Within r2SCAN+rVV10, K2SrBr2Cl2 [C2/m] is found to have an electron DOS effective mass of 0.40 m0, a conduction-band effective DOS at room temperature of 6.2e+18 cm⁻³, an E_CB2 − E_CB1 of 0.63 eV, a hole effective mass of 2.7 m0, a density of states effective mass of holes of 4.8 m0 and an effective density of states in the valence band at room temperature of 2.6e+20 cm⁻³.

KBaFe2Br8 [P1] was studied in r2SCAN+U+rVV10, where its electron DOS effective mass equals 6.3 m0, its conduction-band effective DOS at room temperature equals 3.9e+20 cm⁻³, its spacing of the two lowest conduction bands in the spin channel of the CBM equals 0.02 eV, its exchange splitting between the conduction band minima of the two spin channels equals 1.72 eV, its hole effective mass equals 33 m0 and its density of states effective mass of holes equals 7.5 m0.

Within r2SCAN+U+rVV10, RbNiAsBr6 [P312] is found to have an electron DOS effective mass of 13 m0, a conduction-band effective DOS at room temperature of 1.1e+21 cm⁻³, a spacing of the two lowest conduction bands in the spin channel of the CBM of 0.00 eV, an exchange splitting between the conduction band minima of the two spin channels of 0.69 eV, a hole effective mass of 7.3 m0 and a density of states effective mass of holes of 10 m0.

C14H19NO2 [P21] was studied in r2SCAN+rVV10, where its electron DOS effective mass equals 6.5 m0, its conduction-band effective DOS at room temperature equals 4.1e+20 cm⁻³, its E_CB2 − E_CB1 equals 0.00 eV, its hole effective mass equals 3.9 m0, its density of states effective mass of holes equals 5.6 m0 and its effective density of states in the valence band at room temperature equals 3.3e+20 cm⁻³.

Ce2CuScS5 [Cmc21] was studied in r²SCAN, where its electron DOS effective mass equals 1.2 m0, its conduction-band effective DOS at room temperature equals 3.3e+19 cm⁻³, its spacing of the two lowest conduction bands in the spin channel of the CBM equals 0.31 eV, its exchange splitting between the conduction band minima of the two spin channels equals 0.04 eV, its hole effective mass equals 13 m0 and its density of states effective mass of holes equals 6.4 m0.

Within r2SCAN+rVV10, boron monoselenide (BSe) [R-3m] is found to have an electron DOS effective mass of 1.4 m0, a conduction-band effective DOS at room temperature of 4.3e+19 cm⁻³, an E_CB2 − E_CB1 of 0.67 eV, a hole effective mass of 0.55 m0, a density of states effective mass of holes of 0.77 m0 and an effective density of states in the valence band at room temperature of 1.7e+19 cm⁻³.

Within r2SCAN+rVV10, Li3VSe2S2 [Cmm2] is found to have an electron DOS effective mass of 3.4 m0, a conduction-band effective DOS at room temperature of 1.6e+20 cm⁻³, an E_CB2 − E_CB1 of 0.00 eV, a hole effective mass of 2.0 m0, a density of states effective mass of holes of 3.3 m0 and an effective density of states in the valence band at room temperature of 1.5e+20 cm⁻³.

Within r²SCAN, barium metaniobate (BaNb2O6) [P4/m] is found to have an electron DOS effective mass of 3.5 m0, a conduction-band effective DOS at room temperature of 1.7e+20 cm⁻³, an E_CB2 − E_CB1 of 0.00 eV, a hole effective mass of 3.2 m0, a density of states effective mass of holes of 7.1 m0 and an effective density of states in the valence band at room temperature of 4.8e+20 cm⁻³.

Within r²SCAN, CsKTeO3 [P-3m1] is found to have an electron DOS effective mass of 2.5 m0, a conduction-band effective DOS at room temperature of 1e+20 cm⁻³, an E_CB2 − E_CB1 of 0.71 eV, a hole effective mass of 4.2 m0, a density of states effective mass of holes of 13 m0 and an effective density of states in the valence band at room temperature of 1.2e+21 cm⁻³.

K4W2O6S2·3H2O [C2/c] was studied in r²SCAN, where its electron DOS effective mass equals 5.7 m0, its conduction-band effective DOS at room temperature equals 3.5e+20 cm⁻³, its E_CB2 − E_CB1 equals 0.00 eV, its hole effective mass equals 21 m0, its density of states effective mass of holes equals 15 m0 and its effective density of states in the valence band at room temperature equals 1.5e+21 cm⁻³.

NaAgUSe3 [Cmcm] was studied in r2SCAN+rVV10, where its electron DOS effective mass equals 14 m0, its conduction-band effective DOS at room temperature equals 1.3e+21 cm⁻³, its spacing of the two lowest conduction bands in the spin channel of the CBM equals 0.00 eV, its hole effective mass equals 2.4 m0, its density of states effective mass of holes equals 2.2 m0 and its effective density of states in the valence band at room temperature equals 8.3e+19 cm⁻³.

Within r2SCAN+U+rVV10, manganese dioxide (MnO2) [R-3m] is found to have an electron DOS effective mass of 2.0 m0, a conduction-band effective DOS at room temperature of 7.3e+19 cm⁻³, a spacing of the two lowest conduction bands in the spin channel of the CBM of 1.07 eV, an exchange splitting between the conduction band minima of the two spin channels of 0.63 eV, a hole effective mass of 3.8 m0 and a density of states effective mass of holes of 13 m0.